SrY$_2$Zn$_3$ (P4/mmm) | r²SCAN | bulk modulus 50 GPa
Ca3Al2(SO4)(OH)2F8·2H2O (C2/c) | r²SCAN | mean Bader basin volume (Ca) 11.6 Å³ | mean Bader basin volume (Al) 3.0 Å³ | mean Bader basin volume (H) 1.8 Å³ | mean Bader basin volume (S) 3.5 Å³ | mean Bader basin volume (O) 15.8 Å³ | mean Bader basin volume (F) 14.1 Å³
MgSbO$_2$Cl (P2$_1$/m) | r²SCAN+rVV10 | electron density of states mass 1.4 m_e | effective density of conduction states at 300 K 4.3e+19 per cm³ | distance to the next conduction band 0.64 eV | hole mass 1.2 m_e | hole density of states mass 2.3 m_e | effective density of valence states at 300 K 8.5e+19 per cm³
Sr$_3$CoIrO$_6$ (C2/c) | r²SCAN+U | electron density of states mass 11 m_e | effective density of conduction states at 300 K 9.4e+20 per cm³ | distance to the next conduction band of its spin 0.00 eV | distance to the conduction bottom of the other spin 2.57 eV | hole mass 4.4 m_e | hole density of states mass 5.0 m_e